First-principles data

| Compound | Space group | Theory | Result |
|---|---|---|---|
| Ac2O2Te | #139 | DFT (r2SCAN) | mean Bader charge (Ac) 2.15 e; mean Bader charge (O) -1.45 e; mean Bader charge (Te) -1.39 e |
| Nb3Fe8Pt | #156 | DFT (r2SCAN) | mean Bader charge (Nb) 1.02 e; mean Bader charge (Fe) -0.23 e; mean Bader charge (Pt) -1.19 e |
| La2AgAl3 | Fmmm | DFT (r2SCAN) | mean Bader charge (La) 1.39 e; mean Bader charge (Ag) -1.30 e; mean Bader charge (Al) -0.49 e |
| SrRh3Ga2 | #191 | DFT (r2SCAN) | mean Bader charge (Sr) 1.39 e; mean Bader charge (Rh) -0.71 e; mean Bader charge (Ga) 0.36 e |